Simulation summary

HSE06 ΔSCF on r²SCAN geometries predicts that a Zn atom (with a share of the trapped electrons; neighbours O at 1.94, 2.08 and 2.32 Å; H at 1.75 Å; nearest metal Ga at 2.53 Å; 1.33 Å from the defect) at an O vacancy holding one H (charge -1; as H on metal; the missing O was bonded to 1 In, 1 Ga and 2 Zn; nearest metals Zn at 1.3 Å, Ga at 1.9 Å, Zn at 1.9 Å, In at 2.6 Å and Ga at 3.2 Å) in amorphous InGaZnO4 (cooled at 3 K/ps) (remark: not checked against measurements; a learned potential made the glass; it may ionize in a larger cell; metals trap two of the electrons, and in HSE06 such forms are almost never as stable as charge +1; without the cell's charged background, about 0.2 eV higher per unit of positive charge) has a ΔBE(Zn 2p) relative to the Zn mean in the defect-free film of -0.10 eV.

HSE06 ΔSCF on r²SCAN geometries gives a defect pair of a sulfur monovacancy and a substitutional sodium impurity at the zinc site (V_S–Na_Zn) in zinc-blende ZnS (charge +1, atom: Zn with 3 S at 2.24 to 2.25 Å, 3.0 Å from the defect) (remark: such values missed their lab check, which had only other elements) a Zn 2p core-electron binding energy shift (ΔCEBE) relative to the pristine lattice of 1.17 eV.

r²SCAN ΔSCF gives a Zn atom (neighbours O at 1.85, 1.87 and 2.02 Å; nearest metal Zn at 2.75 Å; 2.18 Å from the defect) at an O vacancy (charge +2; the missing O was bonded to 3 Zn; nearest metals Zn at 2.1 Å, Zn at 2.2 Å, Zn at 2.8 Å, Zn at 2.8 Å and Zn at 3.2 Å) in non-crystalline In-Zn oxide of metal composition In:Zn = 1:2 (remark: not checked against measurements; a learned potential made the glass; without the cell's charged background, about 0.2 eV higher per unit of positive charge) a ΔBE(Zn 2p) relative to the Zn mean in the defect-free film of 1.27 eV.

HSE06 ΔSCF on r²SCAN geometries gives a Zn atom (with a share of the trapped electrons; neighbours O at 1.93, 1.95 and 1.98 Å; nearest metal Ga at 2.47 Å; 1.49 Å from the defect) at an O vacancy (charge 0; the missing O was bonded to 2 Ga and 1 Zn; nearest metals Zn at 1.5 Å, Ga at 1.8 Å, Ga at 2.1 Å, Zn at 3.1 Å and Zn at 3.3 Å) in a-InGaZnO (In:Ga:Zn = 1:1:2) (remark: not checked against measurements; a learned potential made the glass; includes a lasting rearrangement of the glass) a ΔBE(Zn 2p) relative to the Zn mean in the defect-free film of -0.63 eV.

r²SCAN ΔSCF gives a Zn atom (with a share of the trapped electrons; neighbours O at 1.94, 2.10 and 2.13 Å; nearest metal Zn at 2.38 Å; 1.65 Å from the defect) at an O vacancy (charge 0; the missing O was bonded to 4 Zn; nearest metals Zn at 1.6 Å, Zn at 1.7 Å, Zn at 1.9 Å, Zn at 2.4 Å and Zn at 3.1 Å) in amorphous Ga-Zn oxide (Ga:Zn = 1:5) (remark: not checked against measurements; a learned potential made the glass) a ΔBE(Zn 2p) relative to the Zn mean in the defect-free film of -0.31 eV.

r²SCAN ΔSCF predicts that a Zn atom (neighbours O at 1.99, 2.01 and 2.12 Å; H at 1.87 Å; nearest metal Zn at 2.64 Å; 1.87 Å from the defect) at an O vacancy with one H 2.1 Å away (charge -1; as H on metal; the missing O was bonded to 2 In and 2 Zn; the metals nearest to the vacant site are In at 1.4 Å, Zn at 2.2 Å, Zn at 2.6 Å, Zn at 2.7 Å and In at 2.7 Å) in a-InGaZnO (In:Ga:Zn = 5:1:6) (remark: not checked against measurements; a learned potential made the glass; the structure isn't a minimum in HSE06; it may ionize in a larger cell; metals trap two of the electrons, and in HSE06 such forms are almost never as stable as charge +1; without the cell's charged background, about 0.2 eV higher per unit of positive charge) has a ΔBE(Zn 2p) relative to the Zn mean in the defect-free film of 0.20 eV.

HSE06 ΔSCF on r²SCAN geometries gives a Zn atom (neighbours O at 1.90, 1.91 and 1.94 Å; nearest metal In at 2.97 Å; 3.68 Å from the defect) at interstitial H (charge +1; as a hydroxyl; nearest metals Ga at 2.4 Å, In at 2.6 Å, In at 2.7 Å, Zn at 2.8 Å and In at 3.0 Å) in a-InGaZnO (In:Ga:Zn = 3:1:1) (remark: not checked against measurements; a learned potential made the glass; without the cell's charged background, about 0.2 eV higher per unit of positive charge) a ΔBE(Zn 2p) relative to the Zn mean in the defect-free film of 0.52 eV.

HSE06 ΔSCF on r²SCAN geometries predicts that a Zn atom (neighbours O at 1.91, 2.01, 2.07 and 2.08 Å; nearest metal Ga at 3.08 Å; 2.51 Å from the defect) at interstitial H (charge +1; as a hydroxyl; nearest metals Zn at 2.5 Å, Zn at 2.5 Å, In at 2.6 Å, In at 2.7 Å and In at 2.8 Å) in a-InGaZnO (In:Ga:Zn = 1:3:2) (remark: not checked against measurements; a learned potential made the glass; without the cell's charged background, about 0.2 eV higher per unit of positive charge) has a ΔBE(Zn 2p) relative to the Zn mean in the defect-free film of 0.47 eV.

HSE06 ΔSCF on r²SCAN geometries predicts that a metal with a share of the trapped electrons at interstitial H (charge -1; with two electrons trapped on metals) in amorphous In-Ga-Zn oxide (In:Ga:Zn = 1:1:4) (remark: not checked against measurements; a learned potential made the glass; without the cell's charged background, about 0.2 eV higher per unit of positive charge; most sites may ionize in a larger cell; most sites include a lasting rearrangement of the glass; most sites are probably less stable than at charge +1) has an average Zn 2p chemical shift at 15 zinc sites from the mean zinc binding energy in the defect-free film of -0.11 eV, a lowest Zn 2p binding energy shift among 15 Zn sites with respect to the Zn average in the defect-free film of -0.74 eV and a ΔBE(Zn 2p) relative to the Zn mean in the defect-free film (max of 15 Zn sites) of 0.32 eV.

HSE06 ΔSCF gives a Zn atom (bonded to 3 O at 1.97 to 2.11 Å and 1 N at 2.05 Å; bonded to the added N; 0.4 Å into the amorphous InGaZn4O7 from the interface) at an O vacancy with 2 N in place of 2 O beside it (charge +3; spin moment 1 μB; 0.8 Å into the amorphous Al2O3 from the interface) in a stack of bilayer of a-Al2O3 on top of a-InGaZn4O7 (remark: atoms' shifts narrowly missed their lab check; one small model of the interface; the mean of any spin-split line; includes a wider rearrangement of the stack; atoms move off their sites) a Zn 2p core-level shift (CLS) referenced to the same atom in the defect-free cell of 0.86 eV.

LAK ΔSCF on r²SCAN geometries predicts that a Zn atom (with a share of the trapped electrons; neighbours O at 2.01, 2.02, 2.10 and 2.45 Å; nearest metal Zn at 2.61 Å; 1.61 Å from the defect) at an O vacancy (charge 0; the missing O was bonded to 4 Zn; nearest metals Zn at 1.5 Å, Zn at 1.6 Å, Zn at 1.9 Å, Zn at 2.2 Å and Zn at 3.1 Å) in non-crystalline Ga-Zn oxide of metal composition Ga:Zn = 1:2 (remark: not checked against measurements; a learned potential made the glass) has a ΔBE(Zn 2p) relative to the Zn mean in the defect-free film of 0.30 eV.

r²SCAN ΔSCF on HSE06 geometries predicts that a Zn atom (bonded to 2 O at 1.91 to 1.93 Å and 1 N at 1.92 Å; bonded to the added N; 1.0 Å into the amorphous InGaZnO4 from the interface) at an O vacancy with 2 N in place of 2 O beside it (charge 0; 2.6 Å into the amorphous InGaZnO4 from the interface) in a stack of a-SiO2-coated a-InGaZnO4 (model structure 2) (remark: atoms' shifts narrowly missed their lab check; one small model of the interface; includes a wider rearrangement of the stack; atoms move off their sites) has a Zn 2p core-level shift (CLS) referenced to the same atom in the defect-free cell of -0.37 eV.

HSE06 ΔSCF on r²SCAN geometries predicts that a Zn atom (with a share of the trapped electrons; neighbours O at 1.99, 2.06 and 2.12 Å; nearest metal Zn at 2.38 Å; 4.31 Å from the defect) at interstitial H (charge -1; as a hydroxyl; nearest metals Ga at 2.4 Å, Zn at 2.6 Å, Zn at 2.7 Å, Zn at 3.1 Å and Ga at 3.2 Å) in non-crystalline Ga-Zn oxide of metal composition Ga:Zn = 2:1 (remark: not checked against measurements; a learned potential made the glass; metals trap two of the electrons; without the cell's charged background, about 0.2 eV higher per unit of positive charge) has a ΔBE(Zn 2p) relative to the Zn mean in the defect-free film of -0.46 eV.

r²SCAN ΔSCF gives a metal with a share of the trapped electrons at interstitial H (charge -1; with two electrons trapped on metals) in non-crystalline In-Zn oxide of metal composition In:Zn = 1:5 (remark: not checked against measurements; a learned potential made the glass; without the cell's charged background, about 0.2 eV higher per unit of positive charge; most sites may ionize in a larger cell; some sites include a lasting rearrangement of the glass; most sites are probably less stable than at charge +1) an average Zn 2p chemical shift at 30 zinc sites from the mean zinc binding energy in the defect-free film of 0.02 eV, a lowest Zn 2p binding energy shift among 30 Zn sites with respect to the Zn average in the defect-free film of -0.41 eV, a ΔBE(Zn 2p) relative to the Zn mean in the defect-free film (max of 30 Zn sites) of 0.73 eV, a Zn 2p XPS binding-energy shift from the element's average in the defect-free film (mean over the 6 sites 2-fold coordinated by O) of 0.40 eV and a Zn 2p XPS binding-energy shift from the element's average in the defect-free film (mean over the 24 sites 3-fold coordinated by O) of -0.08 eV.

r²SCAN ΔSCF predicts that a Zn atom (with a share of the trapped electrons; neighbours O at 1.94 and 1.99 Å; H at 1.88 Å; nearest metal Zn at 2.76 Å; 1.88 Å from the defect) at an O vacancy holding one H (charge -1; as H on metal; the missing O was bonded to 1 In and 2 Zn; nearest metals Zn at 1.8 Å, In at 2.4 Å, Zn at 2.4 Å, In at 3.4 Å and Zn at 3.7 Å) in non-crystalline In-Zn oxide of metal composition In:Zn = 1:1 (remark: not checked against measurements; a learned potential made the glass; it may ionize in a larger cell; metals trap two of the electrons, and in HSE06 such forms are almost never as stable as charge +1; without the cell's charged background, about 0.2 eV higher per unit of positive charge) has a ΔBE(Zn 2p) relative to the Zn mean in the defect-free film of -0.29 eV.

LAK ΔSCF on r²SCAN geometries predicts that a Zn atom (neighbours O at 1.92, 1.97 and 2.27 Å; H at 1.59 Å; nearest metal Zn at 2.56 Å; 1.59 Å from the defect) at interstitial H (charge -1; as H on metal; nearest metals Zn at 1.6 Å, Zn at 1.7 Å, In at 3.0 Å, Zn at 3.0 Å and In at 3.1 Å) in non-crystalline In-Zn oxide of metal composition In:Zn = 1:3 (remark: not checked against measurements; a learned potential made the glass; the structure isn't a minimum in HSE06; usually not the lowest form at this charge; without the cell's charged background, about 0.2 eV higher per unit of positive charge) has a ΔBE(Zn 2p) relative to the Zn mean in the defect-free film of 0.28 eV.

HSE06 ΔSCF on r²SCAN geometries predicts that a Zn atom (with a share of the trapped electrons; neighbours O at 1.99, 2.05 and 2.11 Å; nearest metal Ga at 2.41 Å; 4.47 Å from the defect) at an O vacancy holding one H (charge -1; as H on metal; the missing O was bonded to 1 Ga and 3 Zn; nearest metals Ga at 1.8 Å, Zn at 2.0 Å, Zn at 2.0 Å, Zn at 2.6 Å and In at 3.3 Å) in a-InGaZnO (In:Ga:Zn = 1:3:6) (remark: not checked against measurements; a learned potential made the glass; it may ionize in a larger cell; metals trap two of the electrons, and in HSE06 such forms are almost never as stable as charge +1; without the cell's charged background, about 0.2 eV higher per unit of positive charge) has a ΔBE(Zn 2p) relative to the Zn mean in the defect-free film of -0.35 eV.

r²SCAN ΔSCF gives a defect pair of a substitutional zinc impurity at the aluminum site and a substitutional sulfur impurity at the nitrogen site (Zn_Al–S_N) in wurtzite AlN (charge 0, atom: Zn with 3 N at 1.97 to 1.98 Å and 1 S at 2.25 Å, part of the defect) (remark: such values missed their lab check, which had only other elements) a Zn 2p binding energy minus that of zinc substituting for aluminum in charge state -1 of 0.88 eV, an initial-state component of the Zn 2p XPS chemical shift, referenced to zinc substituting for aluminum in the -1 charge state of 1.15 eV and a final-state contribution to the Zn 2p core-level shift relative to Zn on the Al site in charge state -1 of -0.27 eV.

HSE06 ΔSCF on r²SCAN geometries gives a Zn atom (neighbours O at 1.93, 1.97, 2.01 and 2.02 Å; nearest metal In at 3.07 Å; 2.23 Å from the defect) at an O vacancy (charge +2; the missing O was bonded to 2 In and 1 Zn; nearest metals Zn at 2.2 Å, In at 2.3 Å, In at 2.9 Å, Ga at 3.0 Å and In at 3.6 Å) in amorphous In-Ga-Zn oxide (In:Ga:Zn = 10:1:1) (remark: not checked against measurements; a learned potential made the glass; without the cell's charged background, about 0.2 eV higher per unit of positive charge) a ΔBE(Zn 2p) relative to the Zn mean in the defect-free film of 0.03 eV.

HSE06 ΔSCF on r²SCAN geometries predicts that a Zn atom (neighbours O at 1.91, 1.92 and 2.02 Å; H at 1.74 Å; nearest metal In at 3.12 Å; 1.74 Å from the defect) at an O vacancy with one H 3.8 Å away (charge -1; as H on metal; the missing O was bonded to 3 In and 1 Zn; the metals nearest to the vacant site are Zn at 1.8 Å, In at 1.8 Å, In at 2.2 Å, Zn at 2.9 Å and In at 3.2 Å) in non-crystalline In-Zn oxide of metal composition In:Zn = 2:1 (remark: not checked against measurements; a learned potential made the glass; it may ionize in a larger cell; metals trap two of the electrons, and in HSE06 such forms are almost never as stable as charge +1; without the cell's charged background, about 0.2 eV higher per unit of positive charge) has a ΔBE(Zn 2p) relative to the Zn mean in the defect-free film of 0.27 eV.

HSE06 ΔSCF predicts that a Zn atom (bonded to 2 O at 1.93 to 1.96 Å, 1 Zn at 2.57 Å and 1 Al at 2.64 Å; 1.7 Å from the defect's centre; 0.7 Å into the amorphous In3GaZn2O8 from the interface) at an O vacancy (charge 0; 0.4 Å into the amorphous Al2O3 from the interface) in a stack of bilayer of a-Al2O3 on top of a-In3GaZn2O8 (remark: atoms' shifts narrowly missed their lab check; one small model of the interface) has a Zn 2p core-level shift (CLS) referenced to the same atom in the defect-free cell of 0.01 eV.

r²SCAN ΔSCF predicts that a Zn atom (neighbours O at 1.92, 1.92 and 2.03 Å; H at 1.70 Å; nearest metal Ga at 2.96 Å; 1.7 Å from the defect) at an O vacancy holding one H (charge -1; as H on metal; the missing O was bonded to 2 In and 2 Zn; nearest metals Zn at 1.8 Å, Zn at 1.9 Å, In at 2.4 Å, In at 3.1 Å and Zn at 3.5 Å) in a-InGaZnO (In:Ga:Zn = 2:1:3) (remark: not checked against measurements; a learned potential made the glass; the structure isn't a minimum in HSE06; it may ionize in a larger cell; metals trap two of the electrons, and in HSE06 such forms are almost never as stable as charge +1; without the cell's charged background, about 0.2 eV higher per unit of positive charge) has a ΔBE(Zn 2p) relative to the Zn mean in the defect-free film of 0.34 eV.

LAK ΔSCF on r²SCAN geometries gives a Zn atom (with a share of the trapped electrons; neighbours O at 1.94, 1.94 and 2.03 Å; nearest metal Ga at 2.36 Å; 5.75 Å from the defect) at interstitial H (charge -1; as a hydroxyl; nearest metals Ga at 2.4 Å, Zn at 2.5 Å, Zn at 2.5 Å, Ga at 2.8 Å and Ga at 3.0 Å) in amorphous Ga-Zn oxide (Ga:Zn = 1:1) (remark: not checked against measurements; a learned potential made the glass; metals trap two of the electrons; without the cell's charged background, about 0.2 eV higher per unit of positive charge) a ΔBE(Zn 2p) relative to the Zn mean in the defect-free film of -0.74 eV.

HSE06 ΔSCF on r²SCAN geometries gives a Zn atom (neighbours O at 1.92, 1.95, 2.15 and 2.44 Å; H at 1.65 Å; nearest metal In at 3.03 Å; 1.65 Å from the defect) at interstitial H (charge -1; as H on metal; nearest metals Zn at 1.6 Å, Ga at 1.7 Å, Ga at 3.2 Å, Ga at 3.5 Å and Zn at 3.6 Å) in a-InGaZnO (In:Ga:Zn = 2:3:1) (remark: not checked against measurements; a learned potential made the glass; usually not the lowest form at this charge; without the cell's charged background, about 0.2 eV higher per unit of positive charge) a ΔBE(Zn 2p) relative to the Zn mean in the defect-free film of -0.33 eV.